Calculated properties

At the LAK on r2SCAN geometries level, an O atom (bonded to 2 In and 2 Zn; 3.92 Å from the defect) at interstitial H (charge -1; as a hydroxyl; nearest metals Zn at 2.4 Å, Ga at 2.5 Å, Ga at 2.5 Å, In at 2.7 Å and Zn at 3.2 Å) in InGaZnO$_4$ with an amorphous structure (remark: such values missed their lab check; a learned potential made the glass; metals trap two of the electrons, and in HSE06 such forms are almost never as stable as charge +1; includes a lasting rearrangement of the glass) shows a ¹⁷O quadrupolar coupling constant C_Q of 1.52 MHz.